Calculated properties

[hybrid DFT (HSE06)] 4H-germanium (space group #194), uniaxial strain ∥ [0001]: +3%, transverse dimensions constant: computed minimum direct band gap = 0.177 eV
[HSE06+D3(BJ)] ordered In0.375Ga0.625Se0.625S0.375 (space group #156), (0001) in-plane biaxial strain of -0.75%: computed minimum direct band gap = 1.835 eV
[DFT (LDA)] ordered ZnS0.5Se0.5 (space group #8), uniaxial strain ∥ [100]: +1%, transverse dimensions constant: computed minimum direct band gap = 1.599 eV
[MN15] anticotunnite lithium oxide, (100) biaxial strain, ε_∥ = +3%, ε_⊥ = 0: computed minimum direct band gap = 8.584 eV
[BLYP] BeCd4S5 (space group #82), (001) biaxial strain, ε_∥ = +2.25%, ε_⊥ = 0: computed minimum direct band gap = 1.417 eV
[HISS] C9H11ClN2O (space group #2), at a pressure of 1.5 GPa: computed minimum direct band gap = 3.874 eV
[DFT (r2SCAN)] AgScSe2 (space group #19): computed minimum direct band gap = 1.086 eV
[hybrid DFT (HSE06)] Fr4MgP2 (space group #166): computed minimum direct band gap = 1.011 eV, harmonic average of the effective mass of holes over crystal directions = 1.281 m₀